| formula | space group | theory | ΔH<sub>f</sub> [eV atom⁻¹] |
|---|---|---|---|
| trigonal GaAl<sub>5</sub>P<sub>5</sub>As | P3m1 | r²SCAN | -0.69 |